Computed values

At the TASK level, interstitial-type O defect near the boundary of non-crystalline Al2O3 on non-crystalline In3GaZn2O8 (2.2 Å into amorphous Al2O3 from interface 1, bonded to 1 Al + 1 In + 1 O at charge +2 and to 2 Al + 1 In at charge -2) (remark: one site in one model; shallow levels aren't counted; the defect moves or rebonds away from this site; its depth differs with its charge) shows a stable charge state q at EF = EV (amorphous In3GaZn2O8) of 1 e and a q at EF = E_CBM of amorphous In3GaZn2O8 of -2 e.
According to HISS, N replacing O near the interface of an amorphous HfO2 layer on amorphous In3GaZn2O8 (z = 2.6 Å into amorphous In3GaZn2O8, with z = 0 at interface 1) (remark: one site in one model; shallow levels aren't counted; includes a wider rearrangement of the stack; a more oxidized form may be more stable; its depth differs with its charge) has a stable charge state q at EF = EV (amorphous In3GaZn2O8) of 5 e and a q at EF = E_CBM of amorphous In3GaZn2O8 of -1 e.